Calculated properties

bilayer of MoSiGeN4 (N-Ge-N-Mo-N-Si-N from the bottom) on MoSi2N4 in AbBcBbA AbBcBbA stacking, stacking notation starts at the bottom, capitals mark anions, common in-plane lattice imposed on the layers by optB86b-vdW (remark: not checked against measurements) -> E − E(AbBcBbA BcCaCcB) 61.67 meV per unit cell, interlayer gap Δz between the interfacial atomic planes 3.415 Å, electrostatic potential offset between vacuum plateaus (top minus bottom) 554.6 mV